Computed values

Q: What does RPBE give for a (01-12)-oriented surface of calcium iridium oxide (Ca3IrO6) (R-3, no. 148)?
A: The RPBE adsorption energy of OH is -0.08 eV.

Task: estimate the RPBE result for the (001) surface of PtBi2 (Pbca).
Answer: RPBE adsorption energy of OH 0.74 eV, RPBE adsorption energy of OOH 3.96 eV and ΔE_OH* − ΔE_OOH* calculated with RPBE -3.214 eV

Q: What does RPBE give for a (112)-oriented surface of paramelaconite (Cu4O3) (remark: relaxed again to a volume 9% larger than its try's)?
A: The RPBE adsorption energy of OH is 0.10 eV and the RPBE ΔΔE_ads (O − OH) is 1.78 eV.

Q: What does RPBE give for intermetallic Ti3MoGa2(100) (Cmmm, no. 65) (slab: large)?
A: The RPBE adsorption energy of OH is -1.897 eV.

Task: estimate the RPBE result for a (001)-oriented surface of barium calcium nickel germanide (BaCaNi3Ge2) (Pmma, no. 51).
Answer: RPBE adsorption energy of OH -2.03 eV, Ead of Cl using RPBE -2.96 eV and RPBE ΔΔE_ads (Cl − OH) -0.929 eV

Q: What does RPBE give for a (100)-oriented surface of lead platinum telluride (PbPtTe) (P213, no. 198) (slab: large)?
A: The RPBE adsorption energy of OH is 0.35 eV, the RPBE adsorption energy of OOH is 3.94 eV and the ΔE_OH* − ΔE_OOH* calculated with RPBE is -3.598 eV.

Q: What does RPBE give for the (130) surface of Nb4GaC2 (Cmcm) (slab: large)?
A: The RPBE adsorption energy of OH is -1.60 eV.

Q: What does RPBE give for the (100) surface of Pt2Bi5 (C2/c)?
A: The RPBE adsorption energy of OH is 0.57 eV, the RPBE adsorption energy of OOH is 3.75 eV and the ΔE_OH* − ΔE_OOH* calculated with RPBE is -3.178 eV.

Q: What does RPBE give for intermetallic Ti4ZnGa3(010) (Fmmm, no. 69) (slab: large)?
A: The RPBE adsorption energy of OH is -2.105 eV.

Q: What does RPBE give for intermetallic LaPt4Zn6 (P-6m2, no. 187) (remark: −1.38 eV on another face)?
A: The RPBE adsorption energy of OH is -0.81 eV.

Q: What does RPBE give for intermetallic Cu7Ag (Pmmm, no. 47) (remark: +0.26 eV on another face)?
A: The RPBE adsorption energy of OH is -0.05 eV.

Task: estimate the RPBE result for intermetallic ScTi2Co3(110) (P4/mmm, no. 123) (slab: large).
Answer: RPBE adsorption energy of OH -1.69 eV

Q: What does RPBE give for a (10-1)-oriented surface of palladium iridium oxide (PdIrO4) (P2/m, no. 10)?
A: The RPBE adsorption energy of OH is 1.23 eV.

Q: What does RPBE give for a (0001)-oriented surface of indium telluride (In3Te2) (P-3m1, no. 164) (slab: large)?
A: The RPBE adsorption energy of OH is -0.14 eV.

Q: What does RPBE give for intermetallic Ti5InAl4 (P4/mmm, no. 123) (remark: −1.72 eV and −1.03 eV on other faces)?
A: The RPBE adsorption energy of OH is -1.981 eV.

Task: estimate the RPBE result for intermetallic Tm3Ir2Cd(001) (P4/mmm, no. 123).
Answer: RPBE adsorption energy of OH -1.89 eV, RPBE adsorption energy of OOH 3.35 eV and ΔE_OH* − ΔE_OOH* calculated with RPBE -5.236 eV

Q: What does RPBE give for Ti2InN MAX phase(0001)?
A: The RPBE adsorption energy of OH is -2.28 eV.

Task: estimate the RPBE result for intermetallic MgAg3Au2(0001) (R32, no. 155).
Answer: RPBE adsorption energy of OH 0.22 eV, RPBE adsorption energy of OOH 3.59 eV and ΔE_OH* − ΔE_OOH* calculated with RPBE -3.373 eV

Task: estimate the RPBE result for FeB-type ZrGe(101) (slab: large).
Answer: RPBE adsorption energy of OH -2.119 eV

Q: What does RPBE give for a (010)-oriented surface of copper selenide (CuSe2) (Pnnm, no. 58) (slab: large)?
A: The RPBE adsorption energy of OH is 1.35 eV, the RPBE adsorption energy of OOH is 4.73 eV and the ΔE_OH* − ΔE_OOH* calculated with RPBE is -3.377 eV.

Q: What does RPBE give for intermetallic Rh3CuAl2 (P4/mmm, no. 123) (remark: +0.05 eV and −0.23 eV on other faces)?
A: The RPBE adsorption energy of OH is -0.35 eV.

Q: What does RPBE give for intermetallic Ti2Pd2Pt(001) (Cmcm, no. 63) (slab: large)?
A: The RPBE adsorption energy of OH is -1.62 eV.

Q: What does RPBE give for CuAl2-type FeSn2(101) (slab: large)?
A: The RPBE adsorption energy of OH is 0.13 eV.

Task: estimate the RPBE result for the (110) surface of phi-AgIn2 (I4/mcm) (slab: large) (remark: relaxed again to a volume 9% larger than its try's).
Answer: RPBE adsorption energy of OH 0.03 eV

Q: What does RPBE give for Cu3SbSe4(102) (I-42m, no. 121)?
A: The RPBE adsorption energy of OH is 0.68 eV, the Ead of F using RPBE is 0.32 eV and the ΔE_OH* − ΔE_F* from DFT-RPBE is 0.36 eV.

Task: estimate the RPBE result for the (010) surface of CuIrO4 (Cmmm) (remark: relaxed again to a b axis 21% longer than its try's).
Answer: RPBE adsorption energy of OH 2.08 eV, RPBE adsorption energy of OOH 4.86 eV and ΔE_OH* − ΔE_OOH* calculated with RPBE -2.78 eV

Q: What does RPBE give for intermetallic Ti2Ga3Al(131) (Cmmm, no. 65) (slab: large)?
A: The RPBE adsorption energy of OH is -1.00 eV.

Q: What does RPBE give for intermetallic Y3Ni2Ga9 (Immm, no. 71)?
A: The RPBE adsorption energy of OH is -1.36 eV.

Q: What does RPBE give for a (012)-oriented surface of iron cobalt boride (FeCo3B4) (Pm, no. 6) (slab: large)?
A: The RPBE adsorption energy of OH is -0.33 eV.

Task: estimate the RPBE result for a (11-21)-oriented surface of zirconium copper silicide (Zr3Cu4Si2) (P-62m, no. 189).
Answer: RPBE adsorption energy of OH -1.78 eV, Ead of Cl using RPBE -2.24 eV and RPBE ΔΔE_ads (Cl − OH) -0.46 eV

Q: What does RPBE give for intermetallic Ti2TaPt5(112) (P4/mmm, no. 123) (slab: large)?
A: The RPBE adsorption energy of OH is -1.612 eV.

Task: estimate the RPBE result for spinel CoRh2O4(111) (slab: large).
Answer: RPBE adsorption energy of OH -0.33 eV